Computed values

When Li₄MgTeO₆ (C2) is calculated with r2SCAN shifted to the HSE06 gap, the refractive index at 589 nm approximately along c* is 1.76, the n (E ∥ b, λ = 589 nm) is 1.77 and the refractive index n at 5° from [100] (λ = 589 nm) is 1.77.

When NdAuO₃ (Pbcm) is calculated with r2SCAN shifted to the HSE06 gap, the refractive index n along [100] at λ = 589 nm is 2.16, the n (E ∥ b, λ = 589 nm) is 2.29 and the refractive index for 589 nm light polarised parallel to the c-axis is 2.50.

We ran r2SCAN+rVV10 shifted to the HSE06 gap on Ag₃CuCl₄ (I4̄2m) and found that its ordinary refractive index at 589 nm is 2.24 and its refractive index for 589 nm light polarised parallel to the c-axis is 2.10.

We ran r2SCAN+rVV10 shifted to the HSE06 gap on C₂₄H₂₄N₁₀O₈Zn (P1̄) and found that its principal refractive index at 589 nm (43° from b) is 1.60, its refractive index n at 44° from [100] (λ = 589 nm) is 1.86 and its refractive index n at 47° from [100] (λ = 589 nm) is 2.37.

We ran r2SCAN shifted to the HSE06 gap on Ag₂HgIrF₈ (P2/m) and found that its refractive index n at 40° from [100] (λ = 589 nm) is 1.83, its n (E ∥ b, λ = 589 nm) is 2.32 and its 589 nm refractive index for polarization 44° off the c-axis is 3.19.

When Ba₂HfSe₄ (P2₁/m) is calculated with r2SCAN+rVV10 shifted to the HSE06 gap, the 589 nm refractive index for polarization 6° off the c-axis is 2.46, the n (E ∥ b, λ = 589 nm) is 2.46 and the refractive index at 589 nm nearly normal to the bc plane is 2.48.

When PaVO5 (C2/c) is calculated with r2SCAN shifted to the HSE06 gap, the n (E ∥ b, λ = 589 nm) is 2.01, the n(589 nm) for E ⊥ bc is 2.08 and the refractive index for 589 nm light polarised parallel to the c-axis is 2.10.

We ran r2SCAN shifted to the HSE06 gap + spin-orbit coupling on SrBi₂S₄ (Cmcm) and found that its refractive index n along [100] at λ = 589 nm is 4.29, its n (E ∥ b, λ = 589 nm) is 4.12 and its refractive index for 589 nm light polarised parallel to the c-axis is 3.90.

When Yb₂MgRuO₆ (R3̄) is calculated with r2SCAN shifted to the HSE06 gap, the ordinary refractive index at 589 nm is 2.51 and the refractive index for 589 nm light polarised parallel to the c-axis is 0.00.

We ran r2SCAN shifted to the HSE06 gap + spin-orbit coupling on Fr₂PtPo₂ (Immm) and found that its refractive index n along [100] at λ = 589 nm is 3.79, its n (E ∥ b, λ = 589 nm) is 3.23 and its refractive index for 589 nm light polarised parallel to the c-axis is 2.52.

When Na₅LiMn₂(CO₃)₂(PO₄)₂ (Pm) is calculated with r2SCAN+U shifted to the HSE06 gap, the n (E ∥ b, λ = 589 nm) is 1.55, the n(589 nm) for E ⊥ bc is 1.61 and the refractive index for 589 nm light polarised parallel to the c-axis is 1.62.

When SrYCuS₃ (P2₁/m) is calculated with r2SCAN shifted to the HSE06 gap, the refractive index n at 36° from [100] (λ = 589 nm) is 2.42, the n (E ∥ b, λ = 589 nm) is 2.52 and the 589 nm refractive index for polarization 50° off the c-axis is 2.58.

We ran r2SCAN shifted to the HSE06 gap + spin-orbit coupling on TeAt₃ (C2/m) and found that its n (E ∥ b, λ = 589 nm) is 4.58, its refractive index at 589 nm approximately along c* is 3.19 and its refractive index n at 4° from [100] (λ = 589 nm) is 3.64.

We ran r2SCAN+rVV10 shifted to the HSE06 gap on Rb₃Y₃NpTe₈ (R3̄m) and found that its ordinary refractive index at 589 nm is 3.31 and its refractive index for 589 nm light polarised parallel to the c-axis is 2.46.

We ran r2SCAN+rVV10 shifted to the HSE06 gap on C₁₄H₁₆O₅ (P1̄) and found that its principal refractive index at 589 nm (34° from b) is 1.58, its refractive index n at 18° from [100] (λ = 589 nm) is 1.72 and its 589 nm refractive index for polarization 26° off the c-axis is 1.81.

We ran r2SCAN+rVV10 shifted to the HSE06 gap on TlCaBiCl₆ (P3̄1c) and found that its ordinary refractive index at 589 nm is 1.96 and its refractive index for 589 nm light polarised parallel to the c-axis is 1.94.